First-principles data

* CdSb$_{2}$O$_{6}$ (#162), electrons as charge carriers: r²SCAN + spin-orbit coupling Seebeck coefficient S at T = 600 K and doping concentration 1e+18 cm⁻³ -415 uV/K, Seebeck coefficient S at T = 600 K and doping concentration 1e+19 cm⁻³ -223 uV/K, Seebeck coefficient S at T = 600 K and doping concentration 1e+20 cm⁻³ -75 uV/K
* La$_{3}$PtGa$_{5}$O$_{14}$ (#150), holes: r²SCAN + spin-orbit coupling (remark: The holes are so heavy that they may hop rather than move in bands, which the calculation assumes) Seebeck coefficient S at T = 600 K and doping concentration 1e+18 cm⁻³ 755 uV/K, Seebeck coefficient S at T = 600 K and doping concentration 1e+19 cm⁻³ 557 uV/K, Seebeck coefficient S at T = 600 K and doping concentration 1e+20 cm⁻³ 357 uV/K, Seebeck coefficient S at T = 600 K and doping concentration 1e+21 cm⁻³ 148 uV/K
* Ba$_{2}$EuSbO$_{6}$ (#225): DFT (r2SCAN) (remark: has imaginary modes; without LO-TO splitting) maximum zone-center phonon frequency (no LO-TO splitting) 747 cm-1
* FePdSbO6 (P-31c), at 600 K: r²SCAN+U frequency below which phonons contribute 50% of κ$_{L}$ 88 cm-1, frequency below which phonons contribute 90% of κ$_{L}$ 252 cm-1
* Ag$_{2}$Sc$_{2}$HfS$_{6}$ (#162): DFT (r2SCAN) vibrational Helmholtz free energy at 50 K 34 meV per atom, vibrational Helmholtz free energy at 100 K 30 meV per atom, vibrational Helmholtz free energy at 200 K 11 meV per atom, vibrational Helmholtz free energy at 298 K -19 meV per atom, vibrational Helmholtz free energy at 600 K -152 meV per atom, vibrational Helmholtz free energy at 1000 K -387 meV per atom
* PtSbS (#198): DFT (r2SCAN) vibrational Helmholtz free energy at 50 K 29 meV per atom, vibrational Helmholtz free energy at 100 K 24 meV per atom, vibrational Helmholtz free energy at 200 K 4 meV per atom, vibrational Helmholtz free energy at 298 K -28 meV per atom, vibrational Helmholtz free energy at 600 K -169 meV per atom, vibrational Helmholtz free energy at 1000 K -414 meV per atom
* Pr$_{2}$NCl$_{3}$ (#72), electrons as charge carriers: hybrid DFT (HSE06) Seebeck coefficient S at T = 900 K and doping concentration 1e+18 cm⁻³ -743 uV/K, Seebeck coefficient S at T = 900 K and doping concentration 1e+19 cm⁻³ -544 uV/K, Seebeck coefficient S at T = 900 K and doping concentration 1e+20 cm⁻³ -347 uV/K, Seebeck coefficient S at T = 900 K and doping concentration 1e+21 cm⁻³ -155 uV/K
* Bi$_{2}$ZnF$_{8}$ (#12): hybrid DFT (HSE06) optical permittivity ε$_{opt}$ 2.80, optical refractive index 1.67, birefringence Δn 0.037, normal-incidence reflectance below the band gap 0.063, electronic polarizability 14.2 Å³ per formula unit